DFT results

| formula | space group | method | remark | net magnetic moment [μB per atom] |
|---|---|---|---|---|
| strontium nickel oxide Sr3NiO4 | No. 63 | r2SCAN+rVV10 | - | 0.0 |
| Lu2CrSbO7 | No. 15 | r2SCAN+U | the magnetic order is undecided | 0.3 |
| Be5C2N6 | No. 21 | HSE06 hybrid DFT | - | 0.0 |
| Mg2ZnSbAs | P3m1 | r2SCAN meta-GGA | - | 0.0 |